SnWTe₄ (P2/m)
functional: rev-vdW-DF2
avg. NN distance at the Te site (3 neighbors): 2.894 angstrom

In4Se3S (R3m), -0.8% biaxial strain in the (0001) plane
functional: PBE+D3
remark: doubtful: it includes the strain energy of another functional's geometry
energy relative to the unstrained structure: 2.458 meV per atom

SiGe5P8 (Pm)
functional: r²SCAN
minimum first-shell coordination distance d_min of Ge: 2.291 angstrom
longest center-to-vertex distance in the Ge coordination polyhedron: 2.366 angstrom

TaNbC (P3̄m1), -0.75% (112̄0) biaxial strain
functional: LDA
atomic volume: 13 Å^3/atom

CsKGe2Cl6 (P4/mmm)
functional: GGA-PBEsol
calculated smallest direct gap: 0.518 eV

hcp Au
functional: GGA-PBE
lowest zone-centre optic mode frequency (negative when imaginary): 36.84 cm^-1

Nb₂SiN (P4/mmm)
functional: PET-OMAD-S (machine-learned potential)
lowest zone-centre optic mode frequency (negative when imaginary): -188.2 cm^-1

W₂Hf₂SeTe₇ (P3m1)
functional: rev-vdW-DF2
remark: doubtful
length of lattice vector c: 28.04 angstrom